DFT results

Compound, System, Functional, Remark, Initial-state O 1s binding-energy shift (relative to its element's mean in the defect-free film) [eV]
InGaZnO₄ (amorphous), "O atom (neighbours Ga at 1.83 Å (which has 4 O), Zn at 1.90 Å (4 O), In at 2.17 Å (5 O)), defect-free, quenched sample 4", DFT (r2SCAN), not checked against measurements; a learned potential made the glass, 0.16